First-principles data

With r²SCAN, we obtain for Sc4CCl5 in C2/m a mean Bader basin volume (Sc) of 10.8 Å³, a mean Bader basin volume (C) of 18.8 Å³ and a mean Bader basin volume (Cl) of 27.1 Å³.
Calculations on Li2PbThBr8 in P-1 with r2SCAN+rVV10 yield a hole mass (along c) of 1.1 m_e, a hole mass (at 13° from a) of 2.3 m_e and a hole mass (at 13° from the normal to the ac plane) of 7.2 m_e.
Calculations on RbCeTiS4 in P21/m with r2SCAN+rVV10 yield a nearest neighbours (Ti–S) of 2.23 Å, a nearest neighbours (Ce–S) of 2.88 Å and a nearest neighbours (Rb–S) of 3.29 Å.
With r²SCAN, we obtain for TaNb2Mn9 in R-3m a states at the Fermi level of 0.75 per eV per atom.
Calculations on Y2NiZnSi2 in Pmm2 with r²SCAN yield a states at the Fermi level of 0.52 per eV per atom.
Calculations on TiPt2Cu2 in C2/m with r²SCAN yield a states at Fermi level with spin-orbit coupling of 0.45 per eV per atom and a cohesive energy with spin-orbit coupling of 5.10 eV/atom.
With r²SCAN, we obtain for Ti16C5N3 in Cm an elastic constant (C46) of 1.8 GPa.
Calculations on Ti3MnCo4 in R-3m with r²SCAN yield a net magnetic moment of 0.86 μB per atom.
With r2SCAN+rVV10, we obtain for Cs2PdBrCl5 in I4mm a calculated band gap of 1.18 eV.
With r2SCAN+rVV10 shifted to the HSE06 gap, we obtain for Cs2KAuO2 in P42/mnm an onset of direct absorption at 1 per μm of 3.15 eV, a calculated onset above band gap of 0.44 eV, an onset of direct absorption at 10 per μm of 3.47 eV, a direct absorption at 589 nm of 0.00 per μm and an efficiency of an ideal solar cell 0.5 μm thick by direct absorption of 3.2 %.
With r²SCAN, we obtain for SrRu2Ga3 in Cmcm a permittivity at 633 nm (ε1) of -5.2 and a permittivity at 633 nm (ε2) of 10.
Calculations on KCaAsO4 in Cmcm with r2SCAN shifted to the HSE06 gap yield an onset of direct absorption at 1 per μm of 6.31 eV, a calculated onset above band gap of 0.55 eV, an onset of direct absorption at 10 per μm of 6.89 eV, a direct absorption at 589 nm of 0.00 per μm and an efficiency of an ideal solar cell 0.5 μm thick by direct absorption of 0.0 %.
With r2SCAN + SOC, we obtain for FrVBr3 in P63/mmc an orbital moments (spins along c, V) of -0.006 μB and an orbital moments (spins along a, V) of -0.004 μB.
Calculations on SrHf4(PO4)6 in R-3 with r²SCAN yield a mean Bader charge (Sr) of 1.73 e, a mean Bader charge (Hf) of 2.86 e, a mean Bader charge (P) of 3.92 e and a mean Bader charge (O) of -1.53 e.
Calculations on Cs2MgS2 in Ibam with r2SCAN+rVV10 yield an electron mass (along c) of 0.33 m_e, an electron mass (along a) of 0.34 m_e and an electron mass (along b) of 0.36 m_e.
With r²SCAN, we obtain for Y2Au3Ga5 in P-4m2 a states at the Fermi level per eV per atom of its element (Y 4d) of 0.63, a states at the Fermi level per eV per atom of its element (Au 5d) of 0.084, a states at the Fermi level per eV per atom of its element (Ga 4s) of 0.034 and a states at the Fermi level per eV per atom of its element (Ga 4p) of 0.27.
Calculations on RbAcPd2H6 in C2/c with r²SCAN yield an electrons per atom (filled shells, Pd 4d) of 9.3, a band centre from the valence band top (filled shells, Pd 4d) of -2.91 eV, an electrons per atom (filled shells, H 1s) of 1.2 and a band centre from the valence band top (filled shells, H 1s) of -4.18 eV.
Calculations on Nb2Ru5CuB2 in P4/mbm with r²SCAN yield a mean interband ε2 from 800 to 2500 nm of 34.
Calculations on Ca6CuSb2 in P-62m with r2SCAN+rVV10 yield a formation energy of -0.68 eV per atom.
With r²SCAN, we obtain for AgPaVS4 in Imma an electrons per atom (filled shells, Ag 4d) of 9.8, a band centre from the valence band top (filled shells, Ag 4d) of -3.98 eV, an electrons per atom (filled shells, Pa 6d) of 2.7, an electrons per atom (filled shells, Pa 5f) of 1.7, a band centre from the valence band top (filled shells, Pa 5f) of -2.09 eV and an electrons per atom (filled shells, V 3d) of 3.7.
With r²SCAN, we obtain for manganese borohydride (Mn(BH4)2) in I41/acd a field gradient Vzz (Mn) of 0.96 ×10²¹ V/m², a field gradient's asymmetry (Mn) of 0.82, a quadrupole coupling size (Mn) of 7.64 MHz, a highest NQR line (Mn) of 2.08 MHz, a field gradient Vzz (B) of 0.40 ×10²¹ V/m² and a field gradient's asymmetry (B) of 0.01.
Calculations on C13H13N3O4 in Pc with r2SCAN+rVV10 yield an electrons per atom (filled shells, N 2p) of 3.1 and a band centre from the valence band top (filled shells, N 2p) of -6.32 eV.
Calculations on CsZnP3O9 in R3 with r²SCAN yield a nearest neighbours (P–O) of 1.48 Å, a nearest neighbours (Zn–O) of 2.08 Å and a nearest neighbours (Cs–O) of 3.03 Å.
With r2SCAN+rVV10, we obtain for C26H28N6 in P-1 a mean Bader charge (C) of 0.23 e, a mean Bader charge (H) of 0.05 e and a mean Bader charge (N) of -1.22 e.